Simulation summary

Crystal; Case; Method; Remark; Standard electrode potential vs SHE [V]
aqueous half-reaction [Sn(C6H4O2)(OH)2(H2O)2] + 2 e⁻ ⇌ [Sn(C6H4O2)(OH)2]²⁻ + 2 H2O; ligand, in any protonation state: catecholate; LC-ωPBE-D3(BJ)/SMD//B3LYP-D4 with no outer waters and a literature proton hydration energy; "the same calculation in ωB97M-V/SMD missed its lab check; the method's mean absolute error on like measurements is 0.44 V"; -0.64
aqueous half-reaction [MoOF(OH)3]⁻ + H2O + H⁺ + e⁻ ⇌ [MoF(OH)4(H2O)]⁻; -; ωB97M-V/C-PCM//B3LYP-D4 with no outer waters; the same calculation in ωB97M-V/SMD missed its lab check; -0.67
aqueous [Ru(C6H4O2)(H2O)4]⁺/[Ru(C6H4O2)(H2O)4] redox couple; ligand, in any protonation state: catecholate; ωB97M-V/C-PCM//B3LYP-D4 with no outer waters and a literature proton hydration energy; the same calculation in ωB97M-V/SMD missed its lab check; 0.01
aqueous half-reaction [Co(NH3)3(H2O)3]³⁺ + e⁻ ⇌ [Co(NH3)3(H2O)3]²⁺; -; LC-ωPBE-D3(BJ)/SMD//B3LYP-D4 with no outer waters and a literature proton hydration energy; "the same calculation in ωB97M-V/SMD missed its lab check; the method's mean absolute error on like measurements is 0.44 V; a species may have a lower form"; 1.31
aqueous half-reaction [Ru(C2H4NO2)(H2O)4]²⁺ + e⁻ ⇌ [Ru(C2H4NO2)(H2O)4]⁺; ligand, in any protonation state: glycinate; PBE0-D3(BJ)/SMD//B3LYP-D4 with 12 explicit outer waters; the method's mean absolute error on like measurements is 0.19 V; 0.02
one-electron reduction of [Ti(OH)3(H2O)3]⁺ to [Ti(OH)2(H2O)4]⁺ with uptake of one H⁺ in water; -; PBE0-D3(BJ)/SMD//B3LYP-D4 with 12 explicit outer waters; the method's mean absolute error on like measurements is 0.19 V; -0.06
aqueous half-reaction [Te(OH)6] + 2 e⁻ ⇌ [TeO2(OH)2]²⁻ + 2 H2O; -; r²SCAN-D4/SMD//B3LYP-D4 with 12 explicit outer waters; the method's mean absolute error on like measurements is 0.30 V; 0.40
aqueous half-reaction [Mn(OH)(H2O)5]²⁺ + H⁺ + e⁻ ⇌ [Mn(H2O)6]²⁺; -; PBE0-D3(BJ)/SMD//B3LYP-D4 with 12 explicit outer waters; "the method's mean absolute error on like measurements is 0.19 V; a structure keeps a stray imaginary mode"; 1.36
aqueous half-reaction [Cu(C2O4)(H2O)4] + e⁻ ⇌ [Cu(C2O4)(H2O)]⁻ + 3 H2O; ligand, in any protonation state: oxalate; ωB97M-V/SMD//B3LYP-D4 with 12 explicit outer waters; the method's mean absolute error on like measurements is 0.19 V; -0.22
aqueous half-reaction [MoCl(OH)3(H2O)2] + H⁺ + e⁻ ⇌ [MoCl(OH)2(H2O)3]; -; r²SCAN-D4/SMD//B3LYP-D4 with no outer waters; "the same calculation in ωB97M-V/SMD missed its lab check; the method's mean absolute error on like measurements is 0.26 V"; -0.66
one-electron reduction of [MoO(OH)2(H2O)3]⁺ to [Mo(OH)3(H2O)3]⁺ with uptake of one H⁺ in water; -; r²SCAN-D4/SMD//B3LYP-D4 with 12 explicit outer waters; the method's mean absolute error on like measurements is 0.30 V; -0.36
aqueous half-reaction [MnF4(H2O)2]⁻ + e⁻ ⇌ [MnF4]²⁻ + 2 H2O; -; LC-ωPBE-D3(BJ)/SMD//B3LYP-D4 with no outer waters and a literature proton hydration energy; "the same calculation in ωB97M-V/SMD missed its lab check; the method's mean absolute error on like measurements is 0.44 V"; 0.07
aqueous half-reaction [VO2(H2O)4]⁺ + e⁻ ⇌ [VO(OH)2(H2O)2] + H2O; -; r²SCAN-D4/SMD//B3LYP-D4 with no outer waters and a literature proton hydration energy; "the same calculation in ωB97M-V/SMD missed its lab check; the method's mean absolute error on like measurements is 0.26 V"; 0.43
the aqueous half-reaction [RuO4]⁻ + H2O + e⁻ ⇌ [RuO3(OH)2]²⁻; -; PBE0-D3(BJ)/SMD//B3LYP-D4 with 12 explicit outer waters; the method's mean absolute error on like measurements is 0.19 V; 0.95
aqueous half-reaction [Cu(C3H4N2)2(H2O)4]²⁺ + e⁻ ⇌ [Cu(C3H4N2)2]⁺ + 4 H2O; ligand, in any protonation state: imidazole; r²SCAN-D4/SMD//B3LYP-D4 with no outer waters and a literature proton hydration energy; "the same calculation in ωB97M-V/SMD missed its lab check; the method's mean absolute error on like measurements is 0.26 V"; 0.59
the aqueous half-reaction [Cu(NO2)(H2O)5]⁺ + e⁻ ⇌ [Cu(NO2)(H2O)3] + 2 H2O; ligand, in any protonation state: nitrite; PBE0-D3(BJ)/SMD//B3LYP-D4 with no outer waters and a literature proton hydration energy; "the same calculation in ωB97M-V/SMD missed its lab check; the method's mean absolute error on like measurements is 0.38 V"; 0.45